DFT results

| formula | symmetry | system | method | remark | formation energy from the elements [eV/atom] |
|---|---|---|---|---|---|
| Cs2CAs2 | C2/m | - | PET-OMAD-S (machine-learned potential) | - | 0.0 |
| Al3Cu2 | P-3m1 | - | rev-vdW-DF2 | doubtful: it includes the strain energy of another functional's geometry | -0.2 |
| AuSF | C2/m | - | r2SCAN+D3(BJ)-ATM | - | -0.5 |
| Heusler AlNi2Ta | - | - | r2SCAN meta-GGA | - | -0.5 |
| orthorhombic SnTi3 | - | - | PET-MAD-S 1.6 (machine-learned potential) | - | -0.3 |
| CsBaSb | P4/nmm | - | HSE06 hybrid DFT | - | -0.9 |
| Zn4HgCdSe2Te4 | C222 | 2 + 2 superlattice | r2SCAN meta-GGA | - | -0.4 |
| V2SiGeO4 | R-3m | 1 + 1 superlattice | DFT (PBEsol) | - | -1.8 |